Computed values

| Crystal | Space group | Case | Method | Remark | Net spin on all the Si atoms [electrons] | Net spin on all the Te atoms [electrons] |
|---|---|---|---|---|---|---|
| diamond cubic Si | Fd-3m | Te on Si's site next to a vacancy of Si, charge 0, spin 1, about C3v symmetry | r2SCAN on HSE06 geometries | the ground state is unsure | 1.98 | 0.02 |